Calculated properties

ordered Hg0.75Zn0.25Se in R3m, rhombohedral, ε_biax = +1% in the (11-20) plane by hybrid DFT (HSE06) => mean atomic volume 28.1 Å³/atom
SrCr2C2 in I4/mmm, -1% biaxial strain in the (001) plane by DFT (r2SCAN) => D(E) averaged from about 0.2 eV below to about 0.2 eV above EF 0.528 states/eV per atom, DOS spin polarization near EF 29.32 %, largest local magnetic moment (spin contribution) 1.740 Bohr magnetons, E_strain 1.073 meV atom⁻¹, ⟨σ∥⟩ (tension positive) -0.913 GPa
MnZn5 in Cmmm by PET-OMat-S (machine-learned potential) => bulk modulus K 82 GPa
PbSi2CGe2 in P3m1, trigonal, +3% (11-20) biaxial strain, out-of-plane dimension fixed by DFT (r2SCAN) (remark: without LO-TO splitting) => highest-frequency Γ mode without LO–TO splitting 692 1/cm
Cd5SSeTe3 in R3m, rhombohedral by PET-MAD-S 1.6 (machine-learned potential) => lowest q = 0 optical phonon frequency ν_opt (minus sign if imaginary) 21.48 1/cm
Ba2CdGa2O6 in C2/m, monoclinic by HISS => theoretical direct gap Eg,dir 4.151 eV
AsSe4SF in P1, triclinic by r2SCAN+D3(BJ) => formation enthalpy -0.37 eV/atom
ScIrGa2 in Cmcm, +3% uniaxial strain along [010] by DFT (r2SCAN) => mean atomic volume 16.8 Å³/atom
CaSnS2 in P4/nmm, tetragonal, P21/m before relaxation by DFT (r2SCAN) => theoretical direct gap Eg,dir 0.681 eV
NaF (sodium fluoride) in P63/mmc, hexagonal by DFT-PBEsol => crystallographic density Dx 2.318 g/cm³, ⟨dNN⟩ 2.247 Å, lattice parameter a 3.892 Å, c-axis length 4.585 Å, average of the 5 shortest interatomic distances from the Na site 2.265 Å [experiment: NaF (cubic, Fm-3m): density = 2.79 g/cm³ (single crystal, 298 K)]
ScV3O4Br4 in Fmm2, orthorhombic by HSE06+D3(BJ) => largest local magnetic moment (spin contribution) 1.882 Bohr magnetons
Ca2RuPt3 in R-3m, rhombohedral by hybrid DFT (HSE06) => theoretical band gap Eg 0.00 eV
AlInO2Cl2 in Pmm2, orthorhombic by DFT (LDA) => CBM effective mass 0.39 m_e
AlB2-type ScZn2, ε_biax = -2% in the (0001) plane by DFT (r2SCAN) => mean atomic volume 16.7 Å³/atom
Co3CuAl2 in P4mm, -3% biaxial strain in the (001) plane by DFT-PBEsol => strain perpendicular to the (001) plane 4.812 %
wolframite-type scandium orthotantalate in P2/c, monoclinic by DFT (LDA) => mean atomic volume 11.3 Å³/atom
Ta2WCN2 in Amm2, orthorhombic by DFT-PBEsol (remark: doubtful) => ρ(300 K) 21.8 micro-ohm cm
MnAu2 in I4/mmm, tetragonal by WC => formation enthalpy -0.11 eV/atom
Li3VS3Se in R3m, rhombohedral by r2SCAN+SOC => mean atomic volume 26.8 Å³/atom
CoRh2Pt in I-4m2, tetragonal, using the RuRh2Pt cell parameters by DFT (LDA) => net magnetization 0.52 μB per atom
Hf4CN in Cmmm, orthorhombic by DFT (r2SCAN) => lattice parameter a 7.578 Å, lattice constant b 7.591 Å, c-axis length 3.299 Å, crystallographic density Dx 12.95 g/cm³, ⟨dNN⟩ 2.248 Å
Rb2K2BeP2 in R3m, rhombohedral by TASK => theoretical band gap Eg 3.40 eV
In3Ga2As4Sb in R3m, at 4.5 GPa by optPBE-vdW (remark: without LO-TO splitting) => highest-frequency Γ mode without LO–TO splitting 261 1/cm
Y3CuSi2Al3 in P-62m, hexagonal by DFT (r2SCAN) => mean atomic volume 19.2 Å³/atom
CrB-type CaSi in Cmcm, -3% uniaxial strain along [100] by hybrid DFT (HSE06) => D(E) averaged from about 0.2 eV below to about 0.2 eV above EF 0.329 states/eV per atom, average Fermi velocity 4.755 10⁵ m/s, E_strain 6.229 meV atom⁻¹, σ (uniaxial, tension positive) -2.789 GPa
Al7P2As3Sb2 in R3m, -1.5% biaxial strain in the (10-10) plane by DFT-PBEsol => E_strain 4.652 meV atom⁻¹, ⟨σ∥⟩ (tension positive) -2.113 GPa
CdPt2Si2 in C2/m by DFT (r2SCAN) (remark: without LO-TO splitting) => highest-frequency Γ mode without LO–TO splitting 396 1/cm
GeSi2 in P-3m1, trigonal, at 1.5 GPa by DFT (r2SCAN) => lattice parameter a 3.875 Å, c-axis length 9.481 Å, crystallographic density Dx 3.470 g/cm³, ⟨dNN⟩ 2.357 Å, shortest bond length from Ge to its first coordination sphere 2.378 Å, maximum distance from Ge to its first-shell neighbors 2.392 Å
ZrNi4Ag in F-43m, cubic, ε_biax = -1.2% in the (001) plane by PBEsol+DMFT => long-time d-shell moment in the paramagnet (maximum over sites) 0.102 Bohr magnetons, largest instantaneous d-electron local moment 1.013 Bohr magnetons, ratio of the quasiparticle effective mass to the band mass 1.539
ScInN2 in I41/amd by BLYP => theoretical band gap Eg 1.44 eV
KRhS2 in P-3m1, trigonal by HLE17 => CBM effective mass 0.60 m_e
KNaSbH in P3m1 by DFT-PBEsol => theoretical band gap Eg 0.85 eV